compound; space group; case; method; work function [eV]
Mo₂Ta₅; C2/m; (001) face, 21.5 Å film; DFT-HSE06; 3.71